According to DFT (r2SCAN), orthorhombic Mg$_6$Ir$_5$Cu intermetallic in #65 has a plasma frequency of 5.57 eV, a r.m.s. Fermi speed of 5.96 ×10⁵ m/s, a resistivity–mean free path product (ρλ) of 10.8 ×10⁻¹⁶ Ω m², a minimum plasma frequency of 5.04 eV, a Drude plasma energy (maximum over directions) of 6.09 eV and a ρλ product along the best axis of 9.22 ×10⁻¹⁶ Ω m².

According to DFT (r2SCAN), TaFe2Pd in P4/mmm has a plasma frequency of 4.07 eV, a r.m.s. Fermi speed of 4.37 ×10⁵ m/s, a resistivity–mean free path product (ρλ) of 14.1 ×10⁻¹⁶ Ω m², a minimum plasma frequency of 4.06 eV, a Drude plasma energy (maximum over directions) of 4.09 eV and a ρλ product along the best axis of 12.9 ×10⁻¹⁶ Ω m².

According to r²SCAN+rVV10, Hf4Bi3Te in Pmmn has a plasma frequency of 3.64 eV, a r.m.s. Fermi speed of 5.73 ×10⁵ m/s, a resistivity–mean free path product (ρλ) of 22.0 ×10⁻¹⁶ Ω m², a minimum plasma frequency of 3.18 eV, a Drude plasma energy (maximum over directions) of 4.01 eV and a ρλ product along the best axis of 18.7 ×10⁻¹⁶ Ω m².

At the DFT (r2SCAN) level, monoclinic Pd$_2$Au$_8$In intermetallic in #12 shows a plasma frequency of 6.99 eV, a r.m.s. Fermi speed of 9.89 ×10⁵ m/s, a resistivity–mean free path product (ρλ) of 10.3 ×10⁻¹⁶ Ω m², a minimum plasma frequency of 6.73 eV, a Drude plasma energy (maximum over directions) of 7.16 eV and a ρλ product along the best axis of 9.76 ×10⁻¹⁶ Ω m².